DFT results

an isolated W adatom on Ru(0001) with 0.25 ML of W substituted into the surface layer was studied in DFT (PBEsol) (remark: not checked against measurements; the added element's arrangement is assumed), where its hopping barrier along the easiest diffusion direction equals 1.082 eV.
Within r2SCAN+rVV10, an Al adatom on W(100) (remark: this method missed its lab check on barriers; the slab's magnetism may be an artefact) is found to have a hopping barrier along the easiest diffusion direction of 1.421 eV, an E<sub>d</sub> (hopping, second easiest direction) of 1.751 eV and an adatom–surface atom exchange barrier, E<sub>ex</sub> of 2.075 eV.
Within DFT (PBEsol), a lone Cu adatom on the Co-alloyed Al(111) surface, with Co in 25% of top-layer sites (remark: not checked against measurements; the adatom is partly embedded, or the surface buckles under it; the clean slab's structure differs between functionals; the added element's arrangement is assumed) is found to have a hopping barrier along the easiest diffusion direction of 1.587 eV, an E<sub>d</sub> (hopping, second easiest direction) of 1.872 eV and an adatom–surface atom exchange barrier, E<sub>ex</sub> of 1.463 eV.
a single nickel adatom on cobalt (0001) subjected to 1.5% in-plane biaxial compression was studied in RPBE (remark: not checked against measurements), where its hopping barrier along the easiest diffusion direction equals 0.131 eV.